Computed values

Formula; Space group; Method; Remark; Volume [Å³/atom]
K2PbPCl; Cmmm; PW91; doubtful: the k-mesh, or the interpolation on it, may be too coarse; 34.6